DFT results

DFT (r2SCAN) run on trigonal Ga3AlP4 (P3m1), lead-on-aluminum substitution (site 1 of 2), substitution level 1/6 finished: lattice constant a = 3.872 Å, lattice constant c = 25.50 Å, mean distance from the doped site to its 4 nearest neighbours = 2.667 Å, change in volume per atom = 1.728 %
hybrid DFT (HSE06) run on orthorhombic Co2In3AgCu4 (Amm2) finished: calculated band gap = 0.00 eV
DFT (r2SCAN) run on Hf2Zr4GaSb2 (Amm2) finished: mean distance from Zr to its 11 nearest neighbours = 3.168 Å
N12 run on wurtzite AlN (P63mc), Sb substituting for Al, 1 in 36 (remark: doubtful: it includes the strain energy of another functional's geometry) finished: substitution energy = 6.42 eV
DFT (r2SCAN) run on Ca4Au5In (P4/mmm), neutral Au-on-Ca antisite (14-fold site), 40-atom cell, from the pure elements finished: formation energy = 1.58 eV
DFT (LDA) run on hexagonal UPtIn (P-62m), (10-10) surface, d_slab = 12.6 Å (remark: doubtful) finished: density of states within about 0.2 eV of the Fermi level = 2.816 states/eV per atom, spin polarisation near the Fermi level = 28.61 %, largest spin moment on one atom = 2.208 μB
DFT-PBEsol run on Ru5Sn7 (I4mm), Bi substituting for Sn (site 3 of 3), 4.76% Bi (remark: doubtful: the average over energy may be far from the value at the Fermi level itself, and can even change the other way) finished: density of states within about 0.4 eV of the Fermi level = 0.707 states/eV per atom
DFT (r2SCAN) run on monoclinic Co3Se4O10Cl2 (C2/m), lithium-on-cobalt substitution (site 1 of 2), substitution level 1/6 finished: lattice constant a = 7.302 Å, lattice constant b = 13.89 Å, lattice constant c = 5.804 Å, mean distance from the doped site to its 4 nearest neighbours = 2.150 Å, change in volume per atom = -0.233 %
DFT-PBEsol run on RbCaCl3 (P4/mbm), (101) surface, 8.7 Å film finished: ionization potential = 7.08 eV
DFT (LDA) run on rhombohedral YZrN2 (R-3m) finished: density of states within about 0.2 eV of the Fermi level = 0.237 states/eV per atom, mean Fermi velocity = 8.316 10⁵ m/s
HISS run on monoclinic Ni2GaS3 (Cc), (010) surface, d_slab = 5.4 Å finished: calculated band gap = 0.00 eV
DFT (LDA) run on MgZn5SSe5 (Pm), neutral Se vacancy (site 3 of 5), 24-atom cell, from the pure elements (remark: doubtful: it includes the strain energy of another functional's geometry) finished: formation energy = 4.26 eV